DFT results

PdPtSn2 (space group P-3m1) was studied in r²SCAN, where its C13 equals 92.26 GPa, its C33 equals 227.0 GPa, its C44 equals 61.54 GPa, its Drude plasma energy ħω_p averaged over directions equals 7.240 eV, its ω_p (basal plane) equals 8.028 eV and its intraband plasma energy for polarisation parallel to the c axis equals 5.324 eV.

BaAlSi (space group P-6m2) (at the lattice parameters of BaAlGe) was studied in GGA-PBEsol, where its N(E) within ~0.2 eV of E_F equals 0.574 states/eV per atom, its ⟨v_F⟩ equals 4.219 10⁵ m/s, its G_VRH equals 37.15 GPa, its Young's modulus E in the Hill approximation equals 88.09 GPa, its C11 equals 110.3 GPa and its C12 equals 28.74 GPa.